{"compound": "Pd3Ag/Rh(111) system at a strain of +2% and a temperature of 180 °C", "method": "RPBE harmonic vibrations", "metal–CO stretching frequency for on-top CO [cm^-1]": 413, "stretching frequency ν(C–O) for top-site CO [cm^-1]": 2046}
{"compound": "Pt3In on Ir(111) with an interlayer of Re (T = 50 °C, strain = +2%)", "method": "RPBE harmonic vibrations", "metal–CO stretching frequency for on-top CO [cm^-1]": 430, "stretching frequency ν(C–O) for top-site CO [cm^-1]": 2040}